rhombohedral KInF₃ in R3̄, #148
functional: DFT (r2SCAN)
electron effective mass m*: 0.92 m_0

cubic Na₃AuTe₂ in I4₁32, #214, +3.6% [111] uniaxial strain, lateral dimensions fixed
functional: DFT (r2SCAN)
electron effective mass m*: 0.27 m_0

orthorhombic Ba₃ZrTi₂O₉ in Amm2, #38, biaxial ε∥ = -1%, (001) plane
functional: AK13
electron effective mass m*: 0.85 m_0

rhombohedral LaAlP₂O₆ in R3̄m, #166, pressurized to 10 GPa
functional: r2SCAN+D4
remark: doubtful
electron effective mass m*: 3.63 m_0

C5H10F6N2O4Se2 in P21/c
functional: r2SCAN-L
electron effective mass m*: 7.65 m_0

monoclinic BaTeP₂O₈ in C2/m, #12
functional: DFT (PBEsol)
electron effective mass m*: 1.39 m_0

orthorhombic Nb₂O₅ in Pmma, #51, biaxial ε∥ = -1%, (001) plane
functional: DFT (r2SCAN)
electron effective mass m*: 0.56 m_0
experiment: Nb2O5 (α): electron mass 4 m_e (oxygen-deficient, n-type, Seebeck effect)

monoclinic SrTiN₂O₈ in C2/c, #15, biaxial ε∥ = -2.4%, (100) plane
functional: DFT (r2SCAN)
remark: doubtful
electron effective mass m*: 3.23 m_0

rhombohedral AuScO₂ in R3̄m, #166
functional: hybrid DFT (HSE06)
electron effective mass m*: 0.38 m_0

triclinic CaTiSiGeO₇ in P1, #1
functional: DFT (r2SCAN)
remark: doubtful
electron effective mass m*: 5.61 m_0

CTe2 in Pbcn, -1.2% biaxial strain in the (001) plane
functional: rVV10
remark: doubtful
electron effective mass m*: 0.55 m_0

tetragonal Tl₂CdGeS₄ in I4̄2m, #121
functional: HSEsol
electron effective mass m*: 0.40 m_0